First-principles data

MACE-MPA-0 (machine-learned potential) run on ordered Pb2NBr0.5I0.5 (R-3m) finished: softest optical mode frequency at q = 0 (negative if unstable) = 15.03 cm-1
PBEsol run on YNbSe4 (C2/c), +2.25% biaxial (100) strain at constant perpendicular cell length finished: DOS near E_F (about ±0.4 eV) = 0.154 states/eV per atom, strain energy = 11.00 meV per atom, ⟨σ_∥⟩ (tension positive) = 3.264 GPa
rev-vdW-DF2 run on NbS2 (niobium disulfide) (P63mc) finished: atomic volume = 19.3 Å3/atom
PBEsol run on AlGa3Ge4O14 (P1) finished: formation energy from the elements = -1.95 eV/atom
PET-OMat-S (machine-learned potential) run on Mn6PtPd (Fm-3m) finished: polycrystalline P-wave velocity = 4.121 km/s, speed of sound (shear waves, polycrystal) = 2.920 km/s, elastic Debye temperature θ_D = 408.7 K
PBEsol+DMFT run on Mn3IrRhSe8 (Cm) (remark: not the ground state) finished: largest lasting magnetic moment of any d shell in the paramagnetic regime = 4.299 μ_B, maximum instantaneous local moment of a d shell = 4.362 μ_B
PET-MAD-S 1.6 (machine-learned potential) run on Sc2Au2Zn3 (C2/m) finished: formation energy from the elements = -0.58 eV/atom
MS-PBEl run on Ge2H12B2N2 (P21/c) finished: calculated band-gap energy = 4.47 eV
rigid-ion Morse (force field) run on SrCu2O2 (I41/amd) (remark: doubtful: it relaxed to a cell whose proportions differ from the given one's by over 8%) finished: atomic volume = 13.7 Å3/atom
PBEsol+DMFT run on ZrNiGe4 (P4/mmm), biaxially strained by -2% in the (001) plane finished: largest lasting magnetic moment of any d shell in the paramagnetic regime = 0.014 μ_B, maximum instantaneous local moment of a d shell = 0.977 μ_B, effective mass enhancement = 1.029
PBEsol run on Ir6Ge2Si (P-62m) finished: softest optical mode frequency at q = 0 (negative if unstable) = 35.56 cm-1
PBEsol run on SnCd6Se5Te2 (R3m) finished: formation energy from the elements = -0.43 eV/atom